Calculated properties

HfNI/antimonene van der Waals heterostructure by r2SCAN+rVV10 with HSE06 band edges → conduction band offset ΔEc (positive if lower in antimonene) -0.516 eV
P3112 V6C5(0001) on Fm-3m CsH(110), fit 2 by r2SCAN+rVV10 with HSE06 band edges (remark: this method failed a lab check: a barrier's change between two metals on one substrate) → electron injection barrier 0.713 eV, hole injection barrier 2.51 eV
Pd(001)/MgAl₂O₄(001) interface by r2SCAN+rVV10 with HSE06 band edges → electron injection barrier 3.80 eV
Fm-3m PbS(100) on I4/mmm Ca4Sb2O(001) by r2SCAN+rVV10 with HSE06 band edges → valence band offset ΔEv (positive if lower in Ca₄Sb₂O) -0.361 eV, conduction band offset ΔEc (positive if lower in Ca₄Sb₂O) -1.28 eV
LuMg(100)/Cu(111) stack, coincidence cell 4 by r2SCAN+rVV10 → ideal work of separation 3.07 J/m^2, shortest interfacial contact distance 2.54 Å, contact potential difference (CPD) -1.67 eV
tetragonal HfO₂(100) with a SrF₂(111) overlayer, coincidence cell 2 by r2SCAN+rVV10 with HSE06 band edges → valence band offset ΔEv (positive if lower in HfO₂) -2.75 eV, conduction band offset ΔEc (positive if lower in HfO₂) 0.0177 eV
1L PtTe₂/TiTe₂ interface by r2SCAN+rVV10 with HSE06 band edges (remark: this method failed a lab check: a barrier's change between two contacts, against spectra) → electron injection barrier 0.829 eV, hole injection barrier -0.178 eV
InSe/CdI₂ van der Waals heterostructure by r2SCAN+rVV10 → binding energy per unit area 10.2 meV/Å², interlayer separation 3.67 Å, interfacial dipole step ΔV 0.0608 eV
Si(100) with a NaAlF₄(010) overlayer by r2SCAN+rVV10 with HSE06 band edges → valence band offset ΔEv (positive if lower in Si) -5.16 eV, conduction band offset ΔEc (positive if lower in Si) 3.02 eV
HfIr₃(111)/KLaTe₂(011̄2) interface, coincidence cell 2 by r2SCAN+rVV10 with HSE06 band edges (remark: this method failed a lab check: a barrier's change between two metals on one substrate) → electron injection barrier 1.15 eV, hole injection barrier 0.807 eV
CaCd/a-Al₂O₃ by r2SCAN with HSE06 band edges (remark: a learned potential made the glass; doubtful) → hole injection barrier 5.04 eV
P-4m2 AlGaAs2(100) [zincblende (110)] on P-3m1 BaMg2Bi2(10-11) by r2SCAN+rVV10 → ideal work of separation 0.605 J/m^2, shortest interfacial contact distance 2.58 Å, interface dipole barrier 1.11 eV
MoSeTe/WTeS van der Waals heterostructure by r2SCAN+rVV10 with HSE06 band edges (remark: this method failed a lab check: barrier for holes) → valence band offset ΔEv (positive if lower in MoSeTe) -0.950 eV
TiC(100)/BiSe₂(101̄) stack by r2SCAN+rVV10 → shortest interfacial contact distance 1.93 Å, interface dipole barrier 0.00417 eV
TiN(100)/Rb₂HgO₂(001) stack, coincidence cell 2 by r2SCAN+rVV10 → shortest interfacial contact distance 1.87 Å, interface dipole barrier 2.39 eV
NbSe₂(0001)/InSe(0001) [P6₃/mmc] stack by r2SCAN+rVV10 (remark: this method failed a lab check: work of separation) → ideal work of separation 0.273 J/m^2
β-thorium silicate by DFT-r2SCAN → calculated minimum vertical gap between the valence and conduction bands 5.44 eV
Au(111)/La₄Ti₃O₁₂(0001) interface by r2SCAN+rVV10 with HSE06 band edges (remark: this method failed a lab check: a barrier's change between two metals on one substrate) → electron injection barrier 2.20 eV, hole injection barrier 2.30 eV
InGaSb₂(001) [zincblende (100)]/FeF₂(001) stack by r2SCAN+rVV10 → ideal work of separation 0.840 J/m^2, shortest interfacial contact distance 2.34 Å, interface dipole barrier 0.377 eV
cubic ZnS(110)/SrUO₄(112̄0) stack by r2SCAN+rVV10 → ideal work of separation 1.02 J/m^2, shortest interfacial contact distance 1.97 Å, interface dipole barrier 2.87 eV
Si(110) with a Rb₂S₅(001) overlayer by r2SCAN+rVV10 with HSE06 band edges → valence band offset ΔEv (positive if lower in Si) -1.17 eV, conduction band offset ΔEc (positive if lower in Si) 0.469 eV
Tl(101̄1)/ZrN(100) stack by r2SCAN+rVV10 → ideal work of separation 1.13 J/m^2, shortest interfacial contact distance 3.06 Å, contact potential difference (CPD) 1.52 eV
ScAl₃(111)/TiTc(111) stack by r2SCAN+rVV10 → ideal work of separation 3.81 J/m^2, shortest interfacial contact distance 2.42 Å, contact potential difference (CPD) 0.0810 eV
PrOCl(001)/tetragonal PbTiO₃(100) stack by r2SCAN+rVV10 → ideal work of separation 0.633 J/m^2, shortest interfacial contact distance 2.65 Å, interface dipole barrier -0.742 eV
hexagonal MoTe₂(0001) with a rhombohedral MoS₂(0001) overlayer, coincidence cell 2 by r2SCAN+rVV10 with HSE06 band edges → valence band offset ΔEv (positive if lower in MoTe₂) -0.389 eV, conduction band offset ΔEc (positive if lower in MoTe₂) -0.187 eV; vs measured: the interface of MoTe2 with MoS2: valence band offset 0.9 eV (in size, atomically thin van der Waals heterostructure, XPS and UV-Vis absorption), conduction band offset 0.46 eV (in size, atomically thin van der Waals heterostructure, XPS and UV-Vis absorption)
YB₂(101̄1)/Ru(101̄1) stack, coincidence cell 3 by r2SCAN+rVV10 → ideal work of separation 4.06 J/m^2, shortest interfacial contact distance 2.09 Å, contact potential difference (CPD) -1.68 eV
SnTe(111) with a Ba₂Bi₂O₅(101̄) overlayer by r2SCAN+rVV10 with HSE06 band edges → valence band offset ΔEv (positive if lower in SnTe) -2.47 eV, conduction band offset ΔEc (positive if lower in SnTe) 0.00501 eV
1L GaTe/Co(0001) interface by r2SCAN+rVV10 → unrelaxed work of adhesion 1.02 J/m^2, interface distance d 2.46 Å, work function Φ of the contact 5.07 eV, sheet-induced vacuum level shift -0.973 eV
LiCl(100)/Lu₂O₃(100) stack by r2SCAN+rVV10 → ideal work of separation 0.883 J/m^2, shortest interfacial contact distance 1.75 Å, interface dipole barrier -0.706 eV
SrS(100)/Si(100) stack by r2SCAN+rVV10 → shortest interfacial contact distance 2.28 Å, interface dipole barrier -2.15 eV
NiSi(011)/Ba₃P₄(010) stack by r2SCAN+rVV10 (remark: this method failed a lab check: work of separation) → ideal work of separation 1.30 J/m^2
hexagonal CdSe(101̄0) with a Li₂CN₂(100) overlayer by r2SCAN+rVV10 with HSE06 band edges → valence band offset ΔEv (positive if lower in CdSe) -0.298 eV, conduction band offset ΔEc (positive if lower in CdSe) 3.16 eV